Computed values

* a-SiO2 with a surface OH coverage of 4.1 per nm², reaction O-[C5H10F3Si]* + Ru(EtCp)2 → O-Ru(EtCp)* + [C5H10F3Si]EtCp (Ru(EtCp)2 = bis(ethylcyclopentadienyl)ruthenium) at a full inhibitor layer of (dimethylamino)dimethyl(3,3,3-trifluoropropyl)silane (bound by SiMe2(C2H4CF3)(NMe2) + H* → SiC5H10F3* + C2H7N; 2.1 per nm²), 1.45 nm² supercell, gas pressure 10 Pa: transition-state theory on HSE06-D3(BJ)//r²SCAN+rVV10 (remark: not checked against measurements; a higher saddle may lie on the way; one patch of a glass that a learned potential made; the slab has a lower form; with estimated vibrations) log10 of the net rate per site in s⁻¹, ignoring competing reactions (150 °C) -40.4, log10 of the net rate per site in s⁻¹, ignoring competing reactions (250 °C) -32.6, log10 of the net rate per site in s⁻¹, ignoring competing reactions (350 °C) -27.8
* a-HfO2 with a surface OH coverage of 6.7 per nm², reaction Hf(NEtMe)4 → HfC12H32N4(H)* (in which the surface's O-H bond parts, with what it took from the surface in brackets; Hf(NEtMe)4 = tetrakis(ethylmethylamido)hafnium) at a full inhibitor layer of acetylacetone (enol) (bound by Hacac + OH* → C5H7O2* + H2O; 3.3 per nm²), 1.19 nm² supercell, gas pressure 10 Pa: transition-state theory on r²SCAN+rVV10 (remark: not checked against measurements; a product has no bond to the surface, and might desorb; crowded by its periodic images; one patch of a glass that a learned potential made; the product can fall back, so it assumes a further step that takes 1 s; with estimated vibrations) log10 of the net rate per site in s⁻¹, ignoring competing reactions (150 °C) -25.8, log10 of the net rate per site in s⁻¹, ignoring competing reactions (250 °C) -24.4, log10 of the net rate per site in s⁻¹, ignoring competing reactions (350 °C) -23.4
* clean TiN(100), reaction [C11H19O2]* + Ru(EtCp)2 → EtCp* + [C11H19O2]Ru(EtCp)* (Ru(EtCp)2 = bis(ethylcyclopentadienyl)ruthenium) at a full inhibitor layer of 2,2,6,6-tetramethyl-3,5-heptanedione (enol) (bound by Hthd → C11H19O2* + ½ H2; 1.7 per nm²), less one molecule per cell,, 1.78 nm² supercell, gas pressure 10 Pa: transition-state theory on r²SCAN+rVV10 (remark: not checked against measurements; from a constrained structure, not a true saddle; its electronic state is in doubt; the final products' energy is unknown; with estimated vibrations) log10 of the net rate per site in s⁻¹, ignoring competing reactions (150 °C) -51.7, log10 of the net rate per site in s⁻¹, ignoring competing reactions (250 °C) -41.1, log10 of the net rate per site in s⁻¹, ignoring competing reactions (350 °C) -34.6